Calculations on the (110) surface of Si2C (space group I41/amd) (8.0 Å film) with DFT-HSE06 (remark: doubtful: it includes the strain energy of another functional's geometry) yield a surface formation energy of 2.09 J/m^2.